Calculated properties

α-cristobalite SiO2(101) with 4.9 single silanols per nm², reaction O-GeH3* + NH3 → O-GeH2(NH2)* + H2 (co-reactant's ligand exchange; following O-H* + Ge2H6 → O-GeH3* + GeH4; the grafted Ge is bonded to one O of the surface; GeH3 = germyl), 1.63 nm² cell by transition-state theory on HSE06-D3(BJ)//r²SCAN+rVV10 (remark: r2SCAN+rVV10 missed its lab check on barriers) -> log10 of the rate constant of crossing the barrier in s⁻¹ (from the adsorbed state, 300 °C) -4.8, log10 of the rate constant of crossing the barrier in s⁻¹ (from the adsorbed state, 400 °C) -2.6
otherwise adsorbate-free Si(001)-(2×1), reaction CH3* → CH2* + H* (decomposition of an adsorbed fragment; the group's H moves to a surface Si atom that is bonded to its site, and its C atom bonds to a surface Si atom that is bonded to its site) at neighbouring atoms of two dimers in one row (Si-CH3 and Si-H), simulation box cross-sectional area: 2.36 nm2 by transition-state theory on HSE06-D3(BJ)//r²SCAN+rVV10 (remark: r2SCAN+rVV10 missed its lab check on barriers; a state with two lone dangling bonds may have a lower, spin-polarized form) -> log10 of the rate constant of crossing the barrier in s⁻¹ (400 °C) -1.8, log10 of the rate constant of crossing the barrier in s⁻¹ (600 °C) 1.6, log10 of the rate constant of crossing the barrier in s⁻¹ (800 °C) 3.7, log10 of the rate constant of crossing the barrier in s⁻¹ (1000 °C) 5.1
H/AlN(0001), reaction Ga(C2H5)3(g) + H* → Ga(C2H5)2* + C2H6(g) (exchange with a surface group; the molecule's C atom bonds to the surface group's H atom, and the rest of the molecule stays on the surface) at a surface Al atom, 75% H coverage of the top-layer atoms, lateral cell area 1.00 nm² by transition-state theory on r²SCAN+rVV10 (remark: not checked against measurements; a higher saddle may lie on the way; a lower path may exist; the saddle covers only a later part of the step) -> log10 of the rate constant of crossing the barrier in s⁻¹ (from an intermediate, 1100 °C) 6.1, log10 of the rate constant of crossing the barrier in s⁻¹ (from an intermediate, 1350 °C) 7.3, log10 of the rate constant of crossing the barrier in s⁻¹ (from an intermediate, 1600 °C) 8.2
otherwise H-terminated (110) face of diamond, reaction CH3* → CH2* + H* (decomposition of an adsorbed fragment; the group's H moves to a surface C atom that is bonded to its site) at two bonded surface atoms (C-CH3 and bare C), simulation box cross-sectional area: 1.07 nm2 by transition-state theory on r²SCAN+rVV10 (remark: this method missed its lab check on barriers) -> log10 of the rate constant of crossing the barrier in s⁻¹ (700 °C) 5.0, log10 of the rate constant of crossing the barrier in s⁻¹ (900 °C) 6.4, log10 of the rate constant of crossing the barrier in s⁻¹ (1100 °C) 7.4
pristine InP(110) surface, reaction AlMe3 → AlMe2* + Me* (dissociative adsorption), slab model with a 1.47 nm² lateral cell by transition-state theory on ωB97M-V//r²SCAN+rVV10 (remark: r2SCAN+rVV10 missed its lab check on barriers) -> log10 of the rate constant of crossing the barrier in s⁻¹ (from the adsorbed state, 100 °C) 8.5, log10 of the rate constant of crossing the barrier in s⁻¹ (from the adsorbed state, 200 °C) 9.5, log10 of the rate constant of crossing the barrier in s⁻¹ (from the adsorbed state, 300 °C) 10.2, log10 of the rate constant of crossing the barrier in s⁻¹ (from the adsorbed state, 400 °C) 10.6
(0001) face of β-Si3N4 bearing 6.0 NH2 and 6.0 NH per 100 Å², reaction N-TaCl4* + N2H4 → N-TaCl3(NHNH2)* + HCl (co-reactant's ligand exchange; following N-H* + TaCl5 → N-TaCl4* + HCl; the grafted Ta is bonded to one N of the surface; one surface proton has also moved), simulation box cross-sectional area: 1.50 nm2 by transition-state theory on RPBE//r²SCAN+rVV10 (remark: r2SCAN+rVV10 missed its lab check on barriers; a higher saddle may lie on the way; other bonds change too; the products lie above the transition state; this method's largest rise lies between other states) -> log10 of the rate constant of crossing the barrier in s⁻¹ (from the adsorbed state, 400 °C) 1.8
clean Ge(001)-(2×1) surface, reaction P(SiH3)3(g) → P(SiH3)2* + SiH3* (dissociative adsorption; the two halves go to facing atoms of two dimer rows) at whichever two nearby dimer atoms give the lowest path (bare Ge and bare Ge), slab model with a 2.56 nm² lateral cell by transition-state theory on HSE06-D3(BJ)//r²SCAN+rVV10 (remark: r2SCAN+rVV10 missed its lab check on barriers) -> log10 of the rate constant of crossing the barrier in s⁻¹ (from the adsorbed state, 300 °C) 9.3, log10 of the rate constant of crossing the barrier in s⁻¹ (from the adsorbed state, 400 °C) 9.7, log10 of the rate constant of crossing the barrier in s⁻¹ (from the adsorbed state, 500 °C) 9.9
otherwise uncovered (110) surface of InSb, reaction H* + H* → H2(g) (recombinative desorption) at two bonded surface atoms (In-H and Sb-H), slab model with a 1.80 nm² lateral cell by transition-state theory on rev-vdW-DF2//r²SCAN+rVV10 (remark: r2SCAN+rVV10 missed its lab check on barriers) -> log10 of the rate constant of crossing the barrier in s⁻¹ (300 °C) 4.6, log10 of the rate constant of crossing the barrier in s⁻¹ (400 °C) 5.8, log10 of the rate constant of crossing the barrier in s⁻¹ (500 °C) 6.8
clean GaP(110), etch step *PH2 + *PH → *P + PH3(g) (PH3 forming from PH2 and a neighbouring PH; once the site has reacted with 3 HBr), simulation box with 1.25 nm² in-plane area by transition-state theory on HSE06-D3(BJ)//r²SCAN+rVV10 (remark: not checked against measurements; the initial surface may have a lower form; the products lie above the transition state) -> log10 of the rate constant of crossing the barrier in s⁻¹ (25 °C) -20.9, log10 of the rate constant of crossing the barrier in s⁻¹ (250 °C) -5.9, log10 of the rate constant of crossing the barrier in s⁻¹ (600 °C) 2.1
(110) face of tungsten with 0.5 monolayer of atomic oxygen in a (2×1) superstructure on threefold-coordinated hollow sites, reaction Ti(NMe2)4 → Ti(NMe2)3* + NMe2* (dissociative adsorption), slab model with a 1.13 nm² lateral cell by transition-state theory on r²SCAN+rVV10 (remark: this method missed its lab check on barriers) -> log10 of the rate constant of crossing the barrier in s⁻¹ (from the adsorbed state, 100 °C) 11.6, log10 of the rate constant of crossing the barrier in s⁻¹ (from the adsorbed state, 200 °C) 11.9, log10 of the rate constant of crossing the barrier in s⁻¹ (from the adsorbed state, 300 °C) 12.1, log10 of the rate constant of crossing the barrier in s⁻¹ (from the adsorbed state, 400 °C) 12.2
clean (001) facet of m-WO3, etch step HF(g) → F (on 1 W) + H (on 1 O) (HF splitting its H-F bond, starting over W and O), periodic surface cell, 1.08 nm² in area by transition-state theory on ωB97M-V//r²SCAN+rVV10 (remark: not checked against measurements) -> log10 of the rate constant of crossing the barrier in s⁻¹ (from the adsorbed state, 25 °C) 10.6, log10 of the rate constant of crossing the barrier in s⁻¹ (from the adsorbed state, 250 °C) 11.4, log10 of the rate constant of crossing the barrier in s⁻¹ (from the adsorbed state, 600 °C) 11.8
hydroxylated cubic bixbyite Y2O3(111) with 3.1 bridging OH groups per nm², reaction O-H* + TiCl4 → O-TiCl3* + HCl (first ligand exchange), slab model with a 1.94 nm² lateral cell by transition-state theory on rev-vdW-DF2//r²SCAN+rVV10 (remark: r2SCAN+rVV10 missed its lab check on barriers; a lower path may exist; the products lie above the transition state) -> log10 of the rate constant of crossing the barrier in s⁻¹ (from the adsorbed state, 100 °C) 4.3, log10 of the rate constant of crossing the barrier in s⁻¹ (from the adsorbed state, 200 °C) 6.0, log10 of the rate constant of crossing the barrier in s⁻¹ (from the adsorbed state, 300 °C) 7.2, log10 of the rate constant of crossing the barrier in s⁻¹ (from the adsorbed state, 400 °C) 8.0